Task: estimate the harmonic transition-state theory on rev-vdW-DF2 result for the reaction Ru(PF2)(PF3)* → Ru(PF3)* + PF2* on Ru(0001) (remark: this method missed its lab check on barriers; a bond is so stretched that an adsorbate may be little more than its pieces; a ligand is bound by another atom than usual).
Answer: log10 k_b (s⁻¹ per site, unit coverages) at 300 °C 5.4

Q: What does harmonic transition-state theory on optB88-vdW//rev-vdW-DF2 give for the bond-breaking step that turns adsorbed AlH₂F into adsorbed AlHF plus hydrogen adatom on Al/Rh-terminated RhAl(110) (remark: the same calculation in rev-vdW-DF2 missed its lab check on barriers; a bond is so stretched that an adsorbate may be little more than its pieces)?
A: The log10 k_b (s⁻¹ per site, unit coverages) at 300 °C is 11.8.

Task: estimate the harmonic transition-state theory on RPBE//rev-vdW-DF2 result for chlorine transfer from adsorbed Si₂Cl₆ to the Si-terminated TiSi(210) surface (b < c < a setting) to form adsorbed SiCl₂SiCl₃ (remark: DFT didn't follow the whole path; the saddle is mainly another motion than the bond's breaking).
Answer: log10 k_b (s⁻¹ per site, unit coverages) at 300 °C -4.1 and log10 of the reactive sticking coefficient at 300 °C -12.6

Q: What does harmonic transition-state theory on rev-vdW-DF2 give for dissociation of adsorbed BF into B* and F* on Mo(321) at a B precoverage of 23.4 nm⁻² (slab cell with a surface area of 1.11 nm²) (remark: this method missed its lab check on clean surfaces' barriers; the surface itself rearranges; the layer rearranges into a lower form than its reference; the layer has a lower arrangement that the search missed)?
A: The log10 k_b (s⁻¹ per site, unit coverages) at 300 °C is 7.7.